{"formula": "B2* ⟶ 2 B* on Al3Ti(110) with Al termination", "xc": "optB88-vdW//rev-vdW-DF2", "remark": "the same calculation in rev-vdW-DF2 missed its lab check; the saddle has no imaginary mode on a rigid slab; a lower path, on which other bonds change too, may exist", "forward activation barrier from the adsorbed reactant [eV]": 2.23}